Simulation summary

Q: What does r²SCAN+rVV10 give for cesium samarium zinc telluride (CsSmZnTe$_3$) (Cmcm) (remark: 4f levels left out)?
A: The hydrostatic pressure coefficient of the energy gap is -108 meV/GPa, the calculated V(dE_g/dV) is 2.26 eV, the calculated V(∂E$_g$^dir/∂V) is 1.11 eV and the incompressibility K is 20.8 GPa.

Task: estimate the r²SCAN+rVV10 result for C2H3AgN4 (C2/c).
Answer: hydrostatic pressure coefficient of the energy gap -49.3 meV/GPa, calculated V(dE_g/dV) 1.38 eV, calculated V(∂E$_g$^dir/∂V) 1.38 eV and incompressibility K 27.9 GPa

Q: What does r²SCAN+rVV10 give for C$_{16}$H$_{24}$CoKO$_{10}$ (R3)?
A: The hydrostatic pressure coefficient of the energy gap is -2.7 meV/GPa, the calculated V(dE_g/dV) is 0.03 eV and the incompressibility K is 11.5 GPa.

Q: What does r²SCAN+rVV10 give for C7H12Cl6N6O6 (C2)?
A: The hydrostatic pressure coefficient of the energy gap is -120 meV/GPa, the calculated V(dE_g/dV) is 1.97 eV, the calculated V(∂E$_g$^dir/∂V) is 1.91 eV and the incompressibility K is 16.4 GPa.

Q: What does r²SCAN give for Ca2ScGaSe5 (Cmc21)?
A: The hydrostatic pressure coefficient of the energy gap is -32.0 meV/GPa, the calculated V(dE_g/dV) is 1.50 eV and the incompressibility K is 46.9 GPa.

Task: estimate the r²SCAN+U result for zinc indium chromium oxide (ZnIn$_2$CrO$_6$) (P1).
Answer: hydrostatic pressure coefficient of the energy gap -10.7 meV/GPa, calculated V(dE_g/dV) 1.52 eV, d(log moment)/d(log volume) 0.28 and incompressibility K 142 GPa

Q: What does r²SCAN give for Na4PbO4 (P-1)?
A: The hydrostatic pressure coefficient of the energy gap is 9.6 meV/GPa, the calculated V(dE_g/dV) is -0.47 eV, the calculated V(∂E$_g$^dir/∂V) is -0.47 eV and the incompressibility K is 49.6 GPa.

Task: estimate the r²SCAN+rVV10 result for C$_8$H$_8$Cu$_2$N$_8$ (P2$_1$/c).
Answer: hydrostatic pressure coefficient of the energy gap 42.5 meV/GPa, calculated V(dE_g/dV) -1.20 eV, calculated V(∂E$_g$^dir/∂V) -1.18 eV and incompressibility K 28.2 GPa

Q: What does r²SCAN give for rubidium palladium sulfide (Rb$_2$Pd$_3$S$_4$) (Fddd)?
A: The hydrostatic pressure coefficient of the energy gap is -6.2 meV/GPa, the calculated V(dE_g/dV) is 0.14 eV, the calculated V(∂E$_g$^dir/∂V) is 0.36 eV and the incompressibility K is 22.8 GPa.

Task: estimate the r²SCAN result for copper chromium tin sulfide (CuCrSnS$_4$) (Imma).
Answer: hydrostatic pressure coefficient of the energy gap 12.5 meV/GPa, calculated V(dE_g/dV) -1.10 eV, calculated V(∂E$_g$^dir/∂V) -1.10 eV, d(log moment)/d(log volume) 0.44 and incompressibility K 87.9 GPa

Q: What does r²SCAN+rVV10 give for AgAt (F-43m)?
A: The hydrostatic pressure coefficient of the energy gap is -34.0 meV/GPa, the calculated V(dE_g/dV) is 1.03 eV, the calculated V(∂E$_g$^dir/∂V) is 1.03 eV and the incompressibility K is 30.2 GPa.

Task: estimate the r²SCAN result for magnesium zirconium oxide (Mg$_2$Zr$_5$O$_{12}$) (P-1).
Answer: hydrostatic pressure coefficient of the energy gap 7.8 meV/GPa, calculated V(dE_g/dV) -1.43 eV, calculated V(∂E$_g$^dir/∂V) -1.61 eV and incompressibility K 184 GPa

Q: What does r²SCAN give for Na$_2$ZnGeO$_4$ (Pc)?
A: The hydrostatic pressure coefficient of the energy gap is 39.1 meV/GPa, the calculated V(dE_g/dV) is -2.96 eV, the calculated V(∂E$_g$^dir/∂V) is -2.36 eV and the incompressibility K is 75.8 GPa.

Task: estimate the r²SCAN result for hafnium iron ruthenium germanide (HfFeRuGe) (F-43m).
Answer: hydrostatic pressure coefficient of the energy gap 3.2 meV/GPa, calculated V(dE_g/dV) -0.70 eV, calculated V(∂E$_g$^dir/∂V) -0.79 eV and incompressibility K 220 GPa

Task: estimate the r²SCAN+U result for LiMnP$_3$O$_9$ (P2$_1$2$_1$2$_1$).
Answer: hydrostatic pressure coefficient of the energy gap -12.8 meV/GPa, calculated V(dE_g/dV) 1.00 eV, calculated V(∂E$_g$^dir/∂V) 0.96 eV, d(log moment)/d(log volume) 0.01 and incompressibility K 78.6 GPa

Task: estimate the r²SCAN+U result for Li2GeVO5 (P4/nmm).
Answer: hydrostatic pressure coefficient of the energy gap -6.2 meV/GPa, calculated V(dE_g/dV) 0.61 eV, calculated V(∂E$_g$^dir/∂V) 0.37 eV, d(log moment)/d(log volume) 0.18 and incompressibility K 98.2 GPa

Task: estimate the r²SCAN+rVV10 result for potassium copper phosphide (K$_2$CuP) (Cmcm).
Answer: hydrostatic pressure coefficient of the energy gap -13.0 meV/GPa, calculated V(dE_g/dV) 0.36 eV, calculated V(∂E$_g$^dir/∂V) 0.89 eV and incompressibility K 27.4 GPa

Task: estimate the r²SCAN+U result for rubidium chromium fluoride (Rb$_2$CrF$_6$) (Fm-3m).
Answer: hydrostatic pressure coefficient of the energy gap -12.1 meV/GPa, calculated V(dE_g/dV) 0.25 eV, calculated V(∂E$_g$^dir/∂V) 0.17 eV, d(log moment)/d(log volume) 0.01 and incompressibility K 20.8 GPa

Q: What does r²SCAN give for Cu$_2$MgSiSe$_2$S$_2$ (Fmm2)?
A: The hydrostatic pressure coefficient of the energy gap is 66.1 meV/GPa, the calculated V(dE_g/dV) is -4.82 eV, the calculated V(∂E$_g$^dir/∂V) is -4.82 eV and the incompressibility K is 72.9 GPa.

Q: What does r²SCAN give for PbMgF6 (R-3)?
A: The hydrostatic pressure coefficient of the energy gap is 11.3 meV/GPa, the calculated V(dE_g/dV) is -0.22 eV, the calculated V(∂E$_g$^dir/∂V) is -0.62 eV and the incompressibility K is 19.7 GPa.

Task: estimate the r²SCAN+rVV10 result for kalicinite (KHCO$_3$).
Answer: hydrostatic pressure coefficient of the energy gap 166 meV/GPa, calculated V(dE_g/dV) -4.42 eV, calculated V(∂E$_g$^dir/∂V) -4.42 eV and incompressibility K 26.7 GPa

Q: What does r²SCAN give for neodymium copper antimonide (Nd$_3$Cu$_3$Sb$_4$) (I-43d) (remark: 4f levels left out)?
A: The hydrostatic pressure coefficient of the energy gap is -1.3 meV/GPa, the calculated V(dE_g/dV) is 0.10 eV, the calculated V(∂E$_g$^dir/∂V) is -0.75 eV and the incompressibility K is 78.2 GPa.

Task: estimate the r²SCAN+rVV10 result for Ba2MgBiSb (Cmc21).
Answer: hydrostatic pressure coefficient of the energy gap -45.6 meV/GPa, calculated V(dE_g/dV) 1.37 eV, calculated V(∂E$_g$^dir/∂V) -1.69 eV and incompressibility K 30.0 GPa

Task: estimate the r²SCAN result for K$_8$(H$_6$TeO$_6$)(P$_8$O$_{24}$)·2H$_2$O (P-1).
Answer: hydrostatic pressure coefficient of the energy gap 103 meV/GPa, calculated V(dE_g/dV) -2.82 eV, calculated V(∂E$_g$^dir/∂V) -2.96 eV and incompressibility K 27.3 GPa

Q: What does r²SCAN+rVV10 give for Bi$_3$SbSe$_3$ (P2$_1$/m)?
A: The hydrostatic pressure coefficient of the energy gap is -67.9 meV/GPa, the calculated V(dE_g/dV) is 1.60 eV and the incompressibility K is 23.6 GPa.

Q: What does r²SCAN+rVV10 give for C$_{10}$H$_9$NO$_4$ (P-1)?
A: The hydrostatic pressure coefficient of the energy gap is -131 meV/GPa, the calculated V(dE_g/dV) is 1.77 eV, the calculated V(∂E$_g$^dir/∂V) is 1.61 eV and the incompressibility K is 13.4 GPa.

Q: What does r²SCAN give for KS$_2$O$_3$ (Cc)?
A: The hydrostatic pressure coefficient of the energy gap is -97.1 meV/GPa, the calculated V(dE_g/dV) is 1.58 eV, the calculated V(∂E$_g$^dir/∂V) is 1.71 eV and the incompressibility K is 16.3 GPa.

Task: estimate the r²SCAN result for TiIrZnAl (F-43m).
Answer: hydrostatic pressure coefficient of the energy gap 8.3 meV/GPa, calculated V(dE_g/dV) -1.53 eV, calculated V(∂E$_g$^dir/∂V) -1.74 eV and incompressibility K 185 GPa

Task: estimate the r²SCAN+rVV10 result for chromium oxide (CrO$_3$) (Pnma).
Answer: hydrostatic pressure coefficient of the energy gap -29.6 meV/GPa, calculated V(dE_g/dV) 0.53 eV, calculated V(∂E$_g$^dir/∂V) 0.98 eV and incompressibility K 17.8 GPa

Task: estimate the r²SCAN+rVV10 result for BiIn2AlS6 (C2/c).
Answer: hydrostatic pressure coefficient of the energy gap -33.9 meV/GPa, calculated V(dE_g/dV) 1.22 eV and incompressibility K 36.0 GPa

Task: estimate the r²SCAN+rVV10 result for C11H12ClN3O (P-1).
Answer: hydrostatic pressure coefficient of the energy gap 25.4 meV/GPa, calculated V(dE_g/dV) -0.36 eV, calculated V(∂E$_g$^dir/∂V) -0.17 eV and incompressibility K 14.3 GPa

Q: What does r²SCAN give for HfZr$_2$Ni$_4$Bi$_2$Sb$_2$ (I-42m)?
A: The hydrostatic pressure coefficient of the energy gap is -0.7 meV/GPa, the calculated V(dE_g/dV) is 0.08 eV, the calculated V(∂E$_g$^dir/∂V) is -0.11 eV and the incompressibility K is 113 GPa.